Relaxed structures from a DFT study of B on Si's site at the C core of the Frank partial of vacancy type in SiC (P63mc)

They can include metastable forms and reference structures, such as a clean host or a free molecule. Learned potentials proposed many of the starting structures, and made any amorphous part.

The defect in the dipole's cell (BC360Si359, charge -1), relaxed in r2SCAN:
720
Lattice="15.9459 -19.0004 0.0069 16.0182 19.0004 0.1043 0 0 12.3107" pbc="T T T"
C 15.935 -9.073 0.032
Si 19.474 -8.438 0.049
Si 10.653 -5.558 0.022
B 9.433 1.21 0.044
C 21.253 -9.001 0.051
C 14.192 -6.483 0.053
C 19.479 -6.548 0.072
Si 15.977 -5.926 0.07
Si 21.234 -5.868 0.074
C 16.024 -4.056 0.107
C 21.25 -4.001 0.095
C 10.695 -3.697 0.073
Si 17.787 -3.436 0.111
Si 12.526 -3.311 0.109
C 9.05 2.782 0.06
Si 10.738 3.745 0.133
Si 21.25 3.99 0.146
Si 16.032 4.058 0.149
C 10.698 5.608 0.103
Si 7.13 5.73 0.063
C 16.014 5.932 0.12
C 21.278 5.851 0.106
Si 12.461 6.375 0.111
Si 17.772 6.572 0.113
C 7.131 7.646 0.061
C 12.471 8.255 0.092
C 17.77 8.464 0.09
Si 10.661 8.678 0.081
Si 15.993 9.08 0.089
C 17.864 -1.563 0.151
C 12.64 -1.483 0.189
Si 16.12 -0.932 0.161
Si 21.354 -0.915 0.151
Si 10.902 -0.813 0.247
C 16.12 0.933 0.191
C 10.97 0.969 0.245
Si 14.38 1.554 0.202
Si 19.537 1.551 0.221
C 14.296 3.414 0.156
C 19.494 3.422 0.154
C 21.274 0.915 0.304
Si 6.52 0.237 1.254
C 25.258 0.459 1.344
C 7.992 -3.323 1.428
C 2.632 -2.901 1.447
Si 4.469 -2.29 1.426
C 4.528 -0.355 1.355
Si 0.8 0.321 1.427
C 16.79 -16.755 1.47
C 18.624 -14.204 1.519
C 13.236 -14.037 1.5
Si 15.036 -13.489 1.513
Si 20.416 -13.528 1.545
C 15.043 -11.57 1.543
C 9.732 -11.098 1.52
Si 13.287 -10.82 1.537
C 7.945 -8.387 1.505
Si 11.512 -8.141 1.541
C 6.162 -5.677 1.482
Si 7.966 -5.219 1.471
Si 24.226 -1.105 1.538
C 30.895 -0.307 1.538
Si 27.187 0.531 1.478
C 6.385 2.268 1.483
Si 2.679 2.87 1.47
C 20.404 -11.594 1.571
Si 18.611 -11 1.561
C 18.598 -9.098 1.581
C 13.265 -8.928 1.556
C 23.926 -8.752 1.598
Si 16.83 -8.457 1.578
Si 22.119 -8.311 1.594
C 16.841 -6.567 1.605
C 22.117 -6.441 1.61
C 11.514 -6.26 1.56
Si 18.607 -5.938 1.614
Si 13.332 -5.822 1.593
Si 23.864 -5.714 1.599
C 18.642 -4.064 1.643
C 13.386 -3.973 1.638
C 23.841 -3.893 1.597
Si 15.169 -3.411 1.65
Si 20.392 -3.406 1.642
Si 9.809 -3.001 1.623
Si 25.495 -2.978 1.591
C 29.109 -2.933 1.566
C 27.367 2.521 1.562
Si 29.191 3.026 1.575
Si 8.092 3.224 1.588
Si 23.879 3.8 1.576
C 8.054 5.176 1.594
C 23.935 5.647 1.588
Si 25.756 6.005 1.602
Si 9.782 6.086 1.634
Si 20.416 6.509 1.643
C 9.8 7.977 1.621
Si 7.986 8.366 1.599
C 15.126 8.424 1.632
C 20.419 8.391 1.622
Si 23.995 8.726 1.61
Si 13.331 8.941 1.627
Si 18.657 9.078 1.624
C 13.32 10.842 1.605
C 18.642 10.976 1.605
Si 11.511 11.296 1.599
Si 22.202 11.418 1.604
Si 16.859 11.635 1.603
C 11.495 13.213 1.587
C 16.842 13.556 1.583
Si 13.217 14.088 1.579
Si 18.641 14.178 1.579
Si 14.974 16.755 1.555
C 15.256 -1.546 1.695
C 20.485 -1.544 1.683
Si 13.518 -0.907 1.718
Si 18.724 -0.937 1.693
C 13.532 0.935 1.736
C 18.692 0.928 1.75
Si 16.952 1.563 1.727
C 11.677 3.337 1.694
C 16.897 3.44 1.691
C 22.094 3.359 1.689
Si 13.406 3.991 1.688
Si 18.641 4.056 1.688
C 13.375 5.844 1.656
C 18.643 5.932 1.656
Si 15.126 6.537 1.654
C 9.894 -1.174 1.803
Si 11.776 1.521 1.77
Si 22.166 1.514 1.882
C 8.691 -0.151 2.153
C 7.252 -0.638 2.705
Si 24.479 1.275 2.83
Si 7.156 -2.539 2.931
Si 3.591 0.295 2.91
C 14.044 -16.692 3.004
Si 15.881 -16.101 3.013
C 15.917 -14.174 3.047
Si 12.385 -13.297 3.044
Si 8.845 -7.847 3.045
C 8.828 -5.952 3.027
Si 5.304 -4.955 3.012
C 5.327 -3.03 2.978
C 1.724 -0.327 2.957
C 28.06 -0.27 3.039
C 3.601 2.231 2.999
Si 5.43 2.892 3.02
Si 17.72 -13.56 3.061
C 17.719 -11.639 3.092
C 12.385 -11.383 3.072
Si 15.945 -10.97 3.087
Si 21.271 -10.896 3.117
Si 10.639 -10.566 3.062
C 15.935 -9.073 3.109
C 21.255 -9.003 3.128
C 10.6 -8.676 3.074
Si 14.177 -8.362 3.102
Si 19.475 -8.439 3.126
Si 24.798 -8.045 3.137
C 14.191 -6.484 3.129
C 19.48 -6.549 3.149
C 24.799 -6.172 3.137
Si 15.977 -5.926 3.146
Si 10.655 -5.568 3.102
Si 26.52 -5.27 3.133
Si 22.988 -3.319 3.135
C 26.491 -3.339 3.127
Si 28.158 -2.334 3.099
C 23.152 -1.422 3.11
Si 29.965 0.355 3.073
C 24.7 3.093 3.093
Si 26.546 3.325 3.111
C 5.394 4.862 3.075
C 26.604 5.248 3.136
Si 7.136 5.718 3.122
Si 23.076 6.33 3.139
C 7.134 7.638 3.13
C 23.078 8.204 3.148
C 10.664 10.561 3.139
C 21.303 10.845 3.146
C 15.975 10.981 3.145
Si 14.175 11.552 3.14
Si 19.536 11.585 3.143
C 14.147 13.494 3.121
C 19.521 13.498 3.123
Si 15.929 14.188 3.118
C 15.903 16.116 3.097
Si 17.731 16.751 3.086
Si 21.234 -5.869 3.152
C 16.023 -4.056 3.182
C 21.25 -4.001 3.172
C 10.701 -3.71 3.156
Si 17.786 -3.436 3.187
Si 12.536 -3.327 3.185
C 17.863 -1.563 3.226
Si 16.117 -0.933 3.234
Si 21.354 -0.915 3.228
C 8.999 2.863 3.19
C 14.293 3.412 3.231
C 19.494 3.422 3.231
Si 10.731 3.745 3.222
Si 21.25 3.99 3.223
Si 16.03 4.056 3.225
C 10.693 5.607 3.187
C 16.012 5.93 3.197
C 21.278 5.851 3.183
Si 12.458 6.374 3.19
Si 17.771 6.571 3.191
C 12.471 8.254 3.17
C 17.77 8.463 3.168
Si 10.661 8.677 3.158
Si 21.322 8.957 3.157
Si 15.993 9.078 3.166
C 12.666 -1.503 3.263
Si 10.938 -0.863 3.295
C 11.028 0.924 3.346
C 16.11 0.932 3.261
Si 14.366 1.551 3.268
Si 19.536 1.551 3.298
C 21.274 0.915 3.381
Si 9.202 1.014 3.44
Si 6.358 0.186 4.321
C 4.489 -0.372 4.434
C 25.258 0.459 4.422
C 16.789 -16.755 4.547
C 7.991 -3.333 4.507
C 2.622 -2.908 4.527
Si 4.452 -2.316 4.502
Si 0.798 0.321 4.503
Si 2.678 2.87 4.544
C 18.624 -14.204 4.596
C 13.236 -14.038 4.578
Si 15.036 -13.489 4.59
Si 20.417 -13.526 4.62
C 15.044 -11.57 4.62
C 20.405 -11.593 4.648
C 9.732 -11.098 4.598
Si 18.612 -11 4.638
Si 13.288 -10.821 4.615
C 13.266 -8.929 4.634
C 7.945 -8.388 4.583
Si 11.513 -8.144 4.62
C 11.516 -6.264 4.64
C 6.16 -5.681 4.559
Si 7.967 -5.227 4.552
C 29.109 -2.934 4.643
Si 24.226 -1.105 4.616
C 30.894 -0.307 4.615
Si 27.187 0.53 4.555
C 6.357 2.271 4.558
C 27.368 2.521 4.639
Si 14.973 16.754 4.632
C 18.598 -9.098 4.658
C 23.924 -8.752 4.674
Si 16.829 -8.456 4.655
Si 22.118 -8.31 4.671
C 16.841 -6.566 4.682
C 22.116 -6.44 4.687
Si 18.607 -5.937 4.691
Si 13.334 -5.826 4.672
Si 23.864 -5.714 4.677
C 18.641 -4.064 4.719
C 13.391 -3.979 4.718
C 23.841 -3.893 4.675
Si 15.173 -3.414 4.728
Si 20.391 -3.406 4.719
Si 9.807 -3.006 4.695
Si 25.495 -2.978 4.669
Si 29.191 3.025 4.652
Si 8.046 3.296 4.696
Si 23.879 3.8 4.654
C 8.035 5.213 4.688
C 23.935 5.647 4.666
C 13.374 5.842 4.734
C 18.643 5.931 4.734
Si 25.756 6.005 4.679
Si 9.779 6.094 4.715
Si 15.126 6.536 4.732
Si 20.416 6.508 4.72
C 9.799 7.98 4.7
Si 7.984 8.366 4.674
C 15.125 8.423 4.71
C 20.419 8.39 4.7
Si 23.995 8.725 4.688
Si 13.33 8.94 4.705
Si 18.656 9.077 4.703
C 13.32 10.841 4.683
C 18.641 10.973 4.686
Si 11.511 11.296 4.676
Si 22.201 11.415 4.683
Si 16.858 11.633 4.681
C 11.495 13.213 4.665
C 16.838 13.553 4.661
Si 13.217 14.087 4.657
Si 18.636 14.171 4.656
C 15.266 -1.55 4.773
C 20.485 -1.544 4.76
Si 13.532 -0.912 4.794
Si 18.723 -0.937 4.769
C 13.557 0.93 4.823
C 18.69 0.928 4.824
Si 16.949 1.562 4.801
C 11.68 3.324 4.772
C 16.896 3.439 4.767
C 22.094 3.359 4.766
Si 13.408 3.989 4.765
Si 18.641 4.055 4.765
C 9.931 -1.173 4.883
Si 11.813 1.507 4.861
Si 22.166 1.514 4.959
C 8.751 -0.066 5.157
C 7.271 -0.564 5.736
Si 24.479 1.274 5.908
Si 7.176 -2.513 5.997
C 1.719 -0.328 6.036
Si 3.573 0.297 6
C 14.044 -16.692 6.082
Si 15.881 -16.1 6.091
C 15.918 -14.174 6.124
Si 17.72 -13.56 6.138
Si 12.385 -13.297 6.122
C 12.385 -11.383 6.149
Si 10.639 -10.566 6.14
Si 8.846 -7.847 6.123
C 8.831 -5.952 6.106
Si 5.311 -4.949 6.09
C 5.341 -3.011 6.054
C 28.06 -0.27 6.117
C 3.592 2.231 6.078
Si 5.415 2.897 6.101
C 17.72 -11.639 6.17
Si 15.945 -10.97 6.165
Si 21.266 -10.889 6.195
C 15.935 -9.073 6.187
C 21.252 -8.999 6.206
C 10.601 -8.677 6.153
Si 14.177 -8.363 6.181
Si 19.473 -8.436 6.203
Si 24.798 -8.045 6.215
C 14.192 -6.485 6.208
C 19.478 -6.547 6.227
C 24.798 -6.172 6.215
Si 15.978 -5.927 6.225
Si 21.233 -5.868 6.229
Si 10.657 -5.566 6.179
Si 26.52 -5.27 6.21
C 21.249 -4.001 6.249
C 10.704 -3.704 6.231
Si 22.988 -3.319 6.213
C 26.491 -3.339 6.205
Si 28.158 -2.334 6.177
C 23.151 -1.422 6.187
Si 29.965 0.355 6.151
C 24.7 3.092 6.171
Si 26.546 3.325 6.189
C 5.388 4.867 6.154
C 26.604 5.248 6.214
Si 7.122 5.742 6.211
Si 23.076 6.33 6.217
C 7.128 7.653 6.213
C 23.078 8.204 6.226
C 12.47 8.255 6.248
C 17.77 8.463 6.246
Si 10.66 8.68 6.236
Si 21.322 8.957 6.235
Si 15.993 9.078 6.244
C 10.663 10.563 6.217
C 21.304 10.845 6.225
C 15.975 10.981 6.224
Si 14.175 11.552 6.218
Si 19.538 11.586 6.22
C 14.146 13.494 6.2
C 19.526 13.504 6.2
Si 15.928 14.188 6.196
C 15.901 16.116 6.175
Si 17.728 16.748 6.166
C 16.025 -4.057 6.261
Si 17.788 -3.437 6.265
Si 12.541 -3.33 6.262
C 17.867 -1.564 6.304
C 12.683 -1.505 6.341
Si 16.124 -0.934 6.313
Si 21.353 -0.915 6.305
C 16.122 0.931 6.342
C 8.994 2.87 6.268
C 14.297 3.412 6.308
C 19.494 3.421 6.308
Si 10.736 3.746 6.299
Si 21.249 3.99 6.301
Si 16.033 4.056 6.302
C 10.692 5.607 6.263
C 16.013 5.931 6.275
C 21.278 5.851 6.261
Si 12.459 6.375 6.268
Si 17.772 6.571 6.269
Si 10.968 -0.862 6.384
C 11.044 0.926 6.437
Si 14.383 1.552 6.35
Si 19.535 1.55 6.374
C 21.273 0.915 6.458
Si 9.223 1.031 6.561
Si 6.366 0.223 7.399
C 4.497 -0.361 7.51
C 25.258 0.459 7.499
C 16.787 -16.755 7.626
C 6.164 -5.675 7.637
Si 7.969 -5.219 7.627
C 7.997 -3.316 7.579
C 2.627 -2.903 7.604
Si 4.458 -2.307 7.581
Si 0.796 0.321 7.584
Si 27.187 0.53 7.633
C 6.356 2.284 7.636
Si 2.674 2.872 7.626
C 18.623 -14.204 7.674
C 13.236 -14.038 7.656
Si 15.036 -13.489 7.668
Si 20.413 -13.523 7.7
C 15.044 -11.57 7.698
C 20.403 -11.59 7.727
C 9.732 -11.098 7.676
Si 18.61 -10.999 7.716
Si 13.288 -10.82 7.693
C 18.597 -9.097 7.736
C 13.265 -8.927 7.712
Si 16.829 -8.456 7.733
C 7.945 -8.386 7.662
Si 22.117 -8.309 7.75
Si 11.513 -8.141 7.698
C 11.516 -6.259 7.719
Si 25.495 -2.978 7.746
C 29.109 -2.934 7.722
Si 24.225 -1.105 7.693
C 30.895 -0.307 7.694
C 27.368 2.521 7.717
Si 29.192 3.026 7.73
Si 23.879 3.8 7.731
C 23.935 5.647 7.744
C 11.495 13.214 7.743
C 16.84 13.556 7.739
Si 13.217 14.088 7.735
Si 18.639 14.174 7.734
Si 14.973 16.755 7.711
C 23.924 -8.749 7.753
C 16.841 -6.566 7.761
C 22.116 -6.439 7.765
Si 18.606 -5.937 7.77
Si 13.335 -5.825 7.751
Si 23.864 -5.714 7.755
C 18.642 -4.063 7.798
C 13.392 -3.977 7.798
C 23.841 -3.893 7.752
Si 15.175 -3.414 7.806
Si 20.392 -3.406 7.797
Si 9.814 -3.001 7.774
C 20.486 -1.545 7.839
Si 18.724 -0.938 7.848
Si 8.044 3.312 7.778
C 11.687 3.329 7.847
C 16.898 3.439 7.845
C 22.094 3.359 7.844
Si 13.414 3.992 7.843
Si 18.642 4.055 7.843
C 8.031 5.224 7.765
C 13.377 5.845 7.812
C 18.644 5.932 7.811
Si 25.756 6.005 7.757
Si 9.779 6.098 7.793
Si 15.128 6.537 7.809
Si 20.417 6.509 7.798
C 9.798 7.983 7.777
Si 7.983 8.371 7.755
C 15.126 8.424 7.787
C 20.419 8.391 7.778
Si 23.995 8.726 7.767
Si 13.331 8.941 7.782
Si 18.657 9.078 7.781
C 13.32 10.842 7.761
C 18.642 10.976 7.763
Si 11.511 11.297 7.754
Si 22.202 11.418 7.761
Si 16.859 11.634 7.759
C 15.272 -1.551 7.852
Si 13.542 -0.91 7.877
C 13.571 0.931 7.902
C 18.694 0.927 7.904
Si 11.832 1.515 7.945
Si 16.955 1.562 7.881
C 9.948 -1.17 7.959
Si 22.165 1.514 8.036
C 8.766 -0.066 8.223
C 7.288 -0.555 8.798
Si 24.478 1.275 8.985
C 5.347 -3.003 9.13
Si 7.182 -2.503 9.073
C 1.726 -0.325 9.115
Si 3.583 0.302 9.084
C 14.044 -16.692 9.16
Si 15.881 -16.1 9.171
C 15.917 -14.174 9.203
Si 17.72 -13.56 9.218
Si 12.385 -13.296 9.2
C 17.719 -11.639 9.248
C 12.385 -11.382 9.227
Si 15.945 -10.969 9.243
Si 10.639 -10.565 9.218
C 10.6 -8.675 9.23
Si 8.847 -7.843 9.201
C 8.831 -5.944 9.183
Si 5.314 -4.943 9.168
C 28.06 -0.27 9.195
Si 29.965 0.355 9.23
C 3.594 2.235 9.157
Si 5.416 2.904 9.184
C 24.7 3.093 9.248
C 5.388 4.87 9.233
Si 17.733 16.752 9.245
Si 21.267 -10.89 9.275
C 15.935 -9.073 9.265
C 21.252 -8.999 9.284
Si 14.177 -8.361 9.259
Si 19.473 -8.437 9.282
Si 24.798 -8.044 9.294
C 14.192 -6.483 9.288
C 19.479 -6.547 9.305
C 24.798 -6.171 9.293
Si 15.977 -5.926 9.304
Si 21.233 -5.868 9.307
Si 10.657 -5.558 9.259
Si 26.52 -5.27 9.289
C 16.025 -4.056 9.341
C 21.25 -4.001 9.328
C 10.703 -3.692 9.312
Si 17.788 -3.437 9.345
Si 12.541 -3.324 9.341
Si 22.988 -3.319 9.291
C 26.491 -3.339 9.283
Si 28.158 -2.334 9.255
C 23.152 -1.422 9.265
C 9 2.881 9.331
Si 26.546 3.325 9.266
C 26.604 5.248 9.291
C 10.695 5.611 9.339
Si 7.123 5.742 9.295
C 21.278 5.851 9.339
Si 23.076 6.331 9.295
Si 12.461 6.377 9.346
Si 17.773 6.572 9.347
C 7.129 7.652 9.293
C 23.078 8.205 9.303
C 12.471 8.256 9.325
C 17.771 8.465 9.324
Si 10.661 8.68 9.314
Si 21.323 8.959 9.313
Si 15.994 9.08 9.322
C 10.663 10.563 9.295
C 21.305 10.848 9.302
C 15.975 10.983 9.302
Si 14.175 11.553 9.296
Si 19.539 11.589 9.298
C 14.147 13.495 9.277
C 19.529 13.508 9.277
Si 15.93 14.189 9.274
C 15.904 16.118 9.253
C 17.866 -1.564 9.384
C 12.685 -1.5 9.418
Si 16.122 -0.933 9.395
Si 21.354 -0.915 9.384
C 16.125 0.931 9.422
Si 14.389 1.553 9.432
C 14.301 3.413 9.386
C 19.494 3.421 9.387
Si 10.741 3.751 9.374
Si 21.25 3.99 9.379
Si 16.035 4.058 9.38
C 16.015 5.932 9.352
Si 10.974 -0.85 9.469
C 11.054 0.937 9.506
C 21.274 0.915 9.536
Si 19.536 1.55 9.454
Si 9.233 1.048 9.634
Si 6.392 0.244 10.49
C 4.516 -0.356 10.589
C 25.258 0.459 10.577
C 16.789 -16.754 10.704
C 13.236 -14.037 10.734
Si 15.036 -13.489 10.746
C 7.945 -8.385 10.738
C 6.166 -5.67 10.714
Si 7.97 -5.211 10.706
C 7.997 -3.306 10.656
C 2.633 -2.899 10.682
Si 4.469 -2.298 10.661
Si 0.8 0.322 10.664
Si 27.187 0.531 10.711
C 6.361 2.288 10.709
Si 2.678 2.871 10.707
C 18.623 -14.204 10.753
Si 20.415 -13.526 10.782
C 15.043 -11.57 10.776
C 20.404 -11.592 10.806
C 9.732 -11.097 10.753
Si 18.611 -11 10.794
Si 13.287 -10.82 10.77
C 18.598 -9.098 10.814
C 13.265 -8.927 10.79
C 23.925 -8.75 10.831
Si 16.829 -8.456 10.811
Si 22.118 -8.309 10.828
Si 11.512 -8.14 10.775
C 16.841 -6.566 10.839
C 22.116 -6.439 10.843
C 11.515 -6.259 10.795
Si 18.607 -5.937 10.848
Si 13.333 -5.821 10.83
Si 23.864 -5.714 10.833
C 23.841 -3.893 10.83
Si 25.495 -2.978 10.824
C 29.109 -2.933 10.799
Si 24.226 -1.105 10.771
C 30.896 -0.306 10.771
C 27.367 2.521 10.795
Si 29.191 3.026 10.808
Si 23.879 3.8 10.809
C 8.038 5.215 10.844
C 23.935 5.647 10.822
Si 25.756 6.005 10.835
Si 7.984 8.369 10.835
Si 23.996 8.727 10.843
C 13.32 10.842 10.838
C 18.643 10.978 10.841
Si 11.511 11.297 10.832
Si 22.204 11.421 10.838
Si 16.86 11.636 10.837
C 11.495 13.214 10.821
C 16.843 13.558 10.817
Si 13.217 14.088 10.813
Si 18.643 14.179 10.812
Si 14.974 16.755 10.789
C 18.642 -4.064 10.877
C 13.388 -3.971 10.878
Si 15.172 -3.412 10.886
Si 20.392 -3.406 10.875
Si 9.807 -2.971 10.855
C 15.263 -1.549 10.933
C 20.486 -1.544 10.917
Si 18.724 -0.937 10.927
Si 8.06 3.3 10.857
C 11.695 3.332 10.92
C 16.898 3.44 10.925
C 22.094 3.359 10.922
Si 13.417 3.994 10.919
Si 18.642 4.056 10.921
C 13.379 5.846 10.888
C 18.644 5.932 10.889
Si 9.782 6.096 10.871
Si 15.129 6.538 10.887
Si 20.417 6.509 10.876
C 9.799 7.982 10.855
C 15.126 8.425 10.865
C 20.419 8.391 10.855
Si 13.331 8.942 10.86
Si 18.657 9.08 10.858
C 9.935 -1.132 11.031
Si 13.528 -0.909 10.965
C 13.572 0.932 10.98
C 18.693 0.928 10.983
Si 11.836 1.515 11.021
Si 16.954 1.563 10.962
Si 22.166 1.514 11.115
C 8.802 0.066 11.362
C 7.351 -0.493 11.893
Si 24.479 1.274 12.063
C 14.044 -16.692 12.238
Si 15.881 -16.1 12.248
Si 5.32 -4.934 12.246
C 5.361 -2.988 12.209
Si 7.202 -2.474 12.155
C 1.728 -0.325 12.191
Si 3.598 0.298 12.17
C 3.601 2.233 12.236
C 15.917 -14.174 12.28
Si 17.72 -13.56 12.296
Si 12.385 -13.296 12.277
C 17.719 -11.639 12.326
C 12.385 -11.383 12.304
Si 15.945 -10.969 12.32
Si 10.638 -10.565 12.295
C 10.6 -8.675 12.307
Si 14.177 -8.362 12.336
Si 8.846 -7.844 12.277
C 8.828 -5.948 12.26
Si 28.158 -2.334 12.333
C 23.152 -1.422 12.343
C 28.06 -0.27 12.272
Si 29.965 0.355 12.307
Si 5.428 2.891 12.267
C 24.7 3.092 12.326
Si 26.546 3.325 12.344
C 5.393 4.862 12.312
C 15.904 16.118 12.33
Si 17.734 16.753 12.323
Si 21.269 -10.893 12.353
Si 24.799 -8.044 12.371
C 24.799 -6.172 12.37
Si 26.52 -5.27 12.366
Si 22.988 -3.319 12.369
C 26.491 -3.339 12.36
C 26.604 5.248 12.369
Si 23.076 6.331 12.372
C 23.078 8.205 12.38
Si 21.323 8.958 12.39
C 10.664 10.562 12.373
C 21.305 10.847 12.378
C 15.975 10.983 12.379
Si 14.175 11.553 12.374
Si 19.541 11.592 12.376
C 14.147 13.495 12.355
C 19.533 13.513 12.355
Si 15.93 14.19 12.351
